Simulation summary

compound & method & boundary energy [J/m²] \\
\hline
clean Σ9(221) boundary in copper & r²SCAN (on a learned potential's structure, mesh ang: 45) & 0.87 \\